Calculated properties

Task: estimate the r²SCAN+SOC result for BaZn2Al(11-20) surface (space group R-3m) (thickness t = 8.8 Å).
Answer: average DOS within approximately ±0.2 eV of the Fermi level 0.649 states/eV per atom

Q: What does r²SCAN+SOC give for VNiGa(10-10) surface (space group P63/mmc) (thickness t = 10.7 Å) (remark: doubtful: it includes the strain energy of another functional's geometry)?
A: The E_surf is 2.13 J/m2.